First-principles data

Ru(EtCp)2 adsorbed on fluorinated monoclinic HfO2(-111), with 18.3 F per nm², coverage 0.76 per nm², intact | r²SCAN+rVV10 (remark: not checked against measurements; the surface is metastable, as it has a lower form; a bond of the surface opens) | adsorption energy (negative if bound) -0.77 eV
lithium- and titanium-codoped wurtzite GaN, with 12.5% and 25% of cation sites occupied, respectively, stress-free, one quasi-random Ga30Ti12Li6N48 cell, single domain | PBEsol (remark: not checked against measurements) | e31 piezoelectric coefficient -0.40 C/m² | e15 piezoelectric coefficient -0.15 C/m² | thin-film piezoelectric stress constant e31,f (clamped) -1.01 C/m²
anatase TiO2, (100) film at 0% biaxial strain, space group I41/amd | LDA (remark: not checked against measurements) | ΔE_strain relative to the unstrained structure 0.0 meV per formula unit | average in-plane stress (tensile positive) 0.0 GPa
Sc2RuIn (P4/mmm), r2SCAN structure | LAK + Boltzmann transport with a constant mean free path (remark: not checked against measurements) | transverse orbital magnetoresistance Δρ/ρ at Bλ = 100 T nm (averaged over three axes) 1.2 % | transverse orbital magnetoresistance Δρ/ρ at Bλ = 1000 T nm (averaged over three axes) 31 % | longitudinal orbital MR ratio [ρ(B) − ρ(0)]/ρ(0) at Bℓ = 100 T nm, three-axis mean 0.28 % | longitudinal orbital MR ratio [ρ(B) − ρ(0)]/ρ(0) at Bℓ = 1000 T nm, three-axis mean 3.4 %
gas-phase ion-pair formation e⁻ + In(EtCp)Me → InMe⁺ + EtCp⁻ + e⁻ | r²SCAN-D4//ωB97X-D3(BJ) (remark: not checked against measurements) | reaction threshold energy from thermochemistry at 0 K 6.88 eV
TiB2 (P6/mmm, No. 191), copper diffusing by the vacancy mechanism, on Ti's site, paired with a vacancy of Ti | r2SCAN | Bader charge of Cu in the lowest-energy configuration 0.51 e | μ(Cu) in the lowest-energy state 0.0 μB | relaxation volume in the lowest-energy state -0.9 Å^3 | closest Cu-B contact in the lowest-energy structure 2.19 Å | closest Cu-Ti contact in the lowest-energy structure 2.85 Å
an extra Mo atom in amorphous Ta50Si20N30, relaxed from the largest voids, mean over sites | PBEsol on r²SCAN geometries (remark: the same calculation in r2SCAN missed its lab check; a learned potential made the glass; the glass settled further at some sites; a lower path may be missing; single hops understate the barrier to diffusion) | minimum single-hop barrier 2.03 eV | formation energy of the saddle-point configuration of the lowest-barrier hop, with μ_Mo = E(bulk Mo) 2.13 eV
Al(110) surface carrying 1.1 adsorbed nitrogen atoms per nm², with no termination before adsorption, reaction N(g) → N(surface), 0.90 nm² cell | rev-vdW-DF2//r²SCAN+rVV10 (remark: r2SCAN+rVV10 missed its lab check) | mean ΔE_rxn from zero up to this coverage -6.41 eV
the aqueous cleavage of the Si-O bond of Si(NHSiH3)2(OH)-OSiH3 (a cluster model of silicon oxynitride) by HF with H3O⁺, 3 further explicit waters, etchant at 1 mol/L, its parts already together, associative path | ωB97M-V/SMD//B3LYP-D4 (remark: this method missed its lab check) | reactant-complex free energy at 25 °C, referenced to the free reactants 14.2 kJ mol⁻¹ | Gibbs free energy of the first transition state (Si-F bond formation and H transfer) relative to the separated reactants at 25 °C 27.7 kJ mol⁻¹ | relative Gibbs energy of intermediate 1 (adduct, 25 °C, separated reactants = 0) -18.9 kJ mol⁻¹ | G(TS2) − G(separated reactants) for H transfer at 25 °C -1.3 kJ mol⁻¹ | G_rel of intermediate 2 (adduct, 25 °C, reference: reactants at infinite separation) -33.5 kJ mol⁻¹ | Gibbs free energy of TS3 (Si-O bond formation) relative to the separated reactants at 25 °C -14.1 kJ mol⁻¹
the gas-phase oxidative addition Ni(CO)3 + CH3CH2I → Ni(C2H5)I(CO)3 | CCSD(T)//ωB97X-D3(BJ) (remark: the same calculation in ωB97M-V missed its lab check on activation energies; backside and radical paths weren't searched; its basis overbinds saddles with such heavy atoms, so the barrier is probably too low) | activation enthalpy at 298 K relative to the separated reactants on the singlet surface 69.7 kJ mol⁻¹
wet-chemical oxidation of the Ge-Ge bond in a GeH2(OH)-GeH3 cluster representing germanium by aqueous PAA (peracetic acid), 3 further explicit waters, etchant at 1 mol/L, multistep oxidation | r²SCAN-D4/SMD//B3LYP-D4 (remark: this method missed its lab check; B3LYP-D4 and ωB97M-V disagree, so the saddle may be misplaced; ωB97M-V's barriers for Ge and SiGe are far above those from measured etch rates) | Gibbs energy of activation at 25 °C taken as the largest increase from the reactants or any preceding minimum 63.6 kJ mol⁻¹ | log10 of the Eyring rate constant per bond (s⁻¹) at 25 °C and 1 M etchant 1.7
Sc(Me-amd)2 adsorbed on Al/Sc-terminated Al3Sc(111), Me-amd: N,N'-dimethylacetamidinate | rev-vdW-DF2 | carbon–carbon bond length in the adsorbate 1.50 Å
undercoordinated C atom with three Si neighbours near the interface of 4H-SiC/SiO2 on the polar faces of the 4H-SiC, 0.8 Å into the 4H-SiC from interface 2, the C face, (000-1), of 4H-SiC against SiO2, total charge +1, reaction: C-H → bare C + H in a nearby bond | r2SCAN (remark: one path at one site in one model; the bonds that change differ from those named; the same calculation in HSE06 missed its lab check) | E_a,rev 0.94 eV
bixbyite In2O3, carbon-for-oxygen substitution adjacent to a germanium-for-indium substitution, charge +3, C1 symmetry, local vibrational mode: the 3rd highest of 4 | r2SCAN (remark: its lab check passed, but had no case like this) | ¹²C→¹³C isotope shift of the harmonic frequency for the defect's C atom -6.3 cm^-1
bare Ru(0001) surface, C atom (in C12H10Mo; bonded to H and 2 C, and to 2 Ru of the surface) of reacted Mo(C6H6)2 (split into C12H10Mo (on Ru) and 2 × H (on Ru)), coverage 0.99 per nm² | r²SCAN+rVV10 (remark: other products may be lower) | carbon–hydrogen bond length 1.19 Å | shortest C-C bond distance 1.44 Å | C-C bond length (max) 1.47 Å | closest C–Ru contact distance to the surface 2.15 Å | length of the longest bond from carbon to surface ruthenium 2.25 Å | vertical distance above the highest heavy atom of the adsorbate-free surface 1.8 Å
polar orthorhombic (Pca21) HfO2 with La on 3.12% of the cation sites and Nb on 3.12% of the cation sites, stress-free, one quasi-random Hf30LaNbO64 cell, single domain, axis 1 the long one and 3 along the polarization as counted from fluorite | LDA (remark: not checked against measurements) | e33 piezoelectric coefficient -1.57 C/m² | e31 piezoelectric coefficient -1.43 C/m² | e32 piezoelectric coefficient -1.39 C/m² | e15 piezoelectric coefficient -0.17 C/m² | e24 piezoelectric coefficient 0.75 C/m²
aqueous-phase scission of the zirconium–oxygen bond in ZrF3-OZr(OH)3 (a molecular model for ZrO2) by H3PO4, 3 further explicit waters, etchant at 1 mol/L, a path on which the metal first binds the new group | r²SCAN-D4/SMD//B3LYP-D4 (remark: this method missed its lab check; the change with temperature is unreliable; the metal has fewer neighbors than in many solids, so may react far more easily than its film; the metal may hold too few waters; ωB97M-V's barriers on metals are below measured ones; forms with a further bridge, which can be much lower, were left out) | log10 of the Eyring rate constant per bond (s⁻¹) at 80 °C and 1 M etchant 4.3 | log10 of the Eyring rate constant per bond (s⁻¹) at 160 °C and 1 M etchant 6.0
a-In–Ga–Zn–O with cation ratio In:Ga:Zn = 4:1:1, O atom (bonded to 2 In and 1 Ga; 3.23 Å from the defect) at interstitial H (charge -1; as a hydroxyl; nearest metals In at 2.5 Å, Zn at 2.6 Å, In at 2.7 Å, In at 2.7 Å and In at 3.0 Å) | r2SCAN (remark: such values missed their lab check; a learned potential made the glass; it may ionize in a larger cell; metals trap two of the electrons, and in HSE06 such forms are almost never as stable as charge +1) | C_Q(¹⁷O) 3.48 MHz | asymmetry parameter η of the electric field gradient tensor 0.37
second transition state in the aqueous cleavage of the Si-Si bond of SiH2(OH)-Si(SiH3)3 (a cluster model of silicon) by F⁻, 3 further explicit waters, etchant at 1 mol/L, associative path; at this point: Si-Si breaks | ωB97M-V/SMD//B3LYP-D4 | Si-Si Wiberg bond order (bond to the leaving group) 0.54 | IAO charge on the central Si atom 1.24 e | IAO charge on the leaving Si -0.36 e
gaseous VO2Br, name: bromodioxovanadium | PBE0-D3(BJ)//ωB97X-D3(BJ) (remark: not checked against measurements) | vertical ionization energy 11.04 eV | adiabatic ionisation potential (AIP) 10.70 eV | electron affinity (vertical) 2.77 eV | adiabatic electron affinity (EA_a) 3.13 eV
gas-phase dissociative electron attachment e⁻ + GaMe2(NH2) → GaMe2 + NH2⁻ | r²SCAN-D4//ωB97X-D3(BJ) (remark: not checked against measurements) | reaction threshold energy from thermochemistry at 0 K 3.25 eV
WCl5 adsorbed on α-cristobalite SiO2(101) with 2.4 –OSi(CH3)3 and 2.4 –OH per nm², coverage 0.61 per nm², intact | r²SCAN+rVV10 in VASP (remark: not checked against measurements; distant slab atoms move, so it may depend on the cell's size; one of several forms of this termination) | adsorption energy (negative if bound) -0.91 eV
the gas-phase dissociation SO2Cl2 → SO2Cl + Cl | ωB97M-V//ωB97X-D3(BJ) (remark: not checked against measurements) | BDE at 0 K 2.57 eV
O vacancy with added S near the amorphous SiO2/amorphous InGaZnO4 interface (model 2), 0.5 Å into the amorphous InGaZnO4 from interface 2 | r2SCAN (remark: one site in one model; the defect moves or rebonds away from this site; a lower structure may be missing; not checked against measurements) | E_b(S) at E_F = E_V of a-InGaZnO4 (vs. free S atom, E_b > 0 means bound) 0.08 eV | dissociation energy for release of a free S atom, E_F at midgap of a-InGaZnO4 1.59 eV | detachment energy of sulfur as a free atom when the Fermi level lies at the conduction band edge of amorphous InGaZnO4 3.10 eV